First-principles data

When Ag2CdSiSe3Te [Cm] is calculated with optB88-vdW, the volume is 28.1 Å³/atom.
We ran DFT (LDA) on tetragonal Ir6 W1 Zr1 [P4/mmm] and found that its density of states within about 0.2 eV of the Fermi level is 0.385 states/eV per atom.
We ran GAM on tetragonal Al3 As5 Sb2 [I-4m2] (P = 3 GPa) and found that its volume is 26.3 Å³/atom.
We ran hybrid DFT (HSE06) on orthorhombic Lu1 O3 [Cmcm] and found that its volume is 11.6 Å³/atom.
When cubic Cd1 O6 Pb2 Te1 [Fm-3m] is calculated with LDA (VWN) (remark: doubtful), the hole mass (harmonic mean over directions) is 1.748 m_e.
We ran hybrid DFT (HSE06) on tetragonal Ag2 Ge1 Hg1 S4 [I-42m] ((001) plane strained biaxially by -2%) and found that its strain normal to the (001) plane is 2.568 %.
We ran DFT (PBEsol) on orthorhombic Si6 Ti1 V1 W1 [Fmm2] (remark: without LO-TO splitting) and found that its top optical phonon is 399 cm-1.
We ran DFT (PBEsol) on trigonal Hf2 N1 [P-3m1] and found that its resistivity from phonons at 300 K (in the basal plane) is 46.63 μΩ cm, its resistivity from phonons at 300 K (along c) is 38.10 μΩ cm, its electron-phonon coupling constant λ is 0.649 and its electrons' mean free path at 300 K is 2.738 nm.
We ran HSE06+D3(BJ) on trigonal Pt1 Se4 Ti1 [P-3m1] and found that its lowest optical phonon at the zone centre (negative if imaginary) is 41.15 cm⁻¹.
We ran GW (G₀W₀@HSE06) on cubic Al1 Cl6 Cs2 Li1 [Fm-3m] and found that its computed band gap is 7.05 eV.
We ran TASK on cubic C6 N6 Na2 Ru1 Zn1 [Fm-3m] and found that its computed smallest direct gap is 5.698 eV.
When monoclinic Se1 Te7 Ti1 Zr3 [Pm] is calculated with r2SCAN+D3(BJ), the density is 6.133 g/cm³, the mean distance to the nearest neighbour is 2.798 Å, the lattice constant a is 6.763 Å, the lattice constant b is 3.908 Å, the lattice constant c is 13.25 Å and the β of the conventional cell is 90.22 °.
We ran HISS on orthorhombic Co5 Ir1 Nb2 [Amm2] and found that its volume is 12.0 Å³/atom.
We ran hybrid DFT (HSE06) on orthorhombic Ca1 O8 Te1 Zr2 [Cmmm] ((001) plane strained biaxially by -3%) and found that its longest distance from Te to its first shell of neighbours is 1.921 Å and its strain normal to the (001) plane is 2.155 %.
We ran DFT (PBEsol) on Fe5Al4Si [P4/mmm] (+3% biaxial strain in the (110) plane) and found that its lowest optical phonon at the zone centre (negative if imaginary) is 95.39 cm⁻¹.
When tetragonal ordered MnIn<sub>0.5</sub>Ga<sub>0.5</sub> [P4/mmm] is calculated with MS2, the volume is 14.6 Å³/atom.